Calculated properties

## H2SeO3 (P212121)
r²SCAN+rVV10 results
electron effective mass for density of states calculations: 2.5 mₑ
effective density of states in the conduction band at 300 K: 9.8e+19 cm⁻³
energy separation to the next conduction band: 0.00 eV
effective mass of a hole (m*_h): 3.1 mₑ
density of states effective mass of holes: 5.3 mₑ
VB effective density of states at 300 K: 3.1e+20 cm⁻³

## silver tantalum vanadium selenide Ag2TaV2Se6 (C2/m, #12)
DFT-r2SCAN results
absolute local spin moment on V including SOC: 2.04 μB